Calculated properties

DFT (PBEsol) run on PtCoNiCuRu4 [I4mm] finished: net magnetic moment = 0.20 μB per atom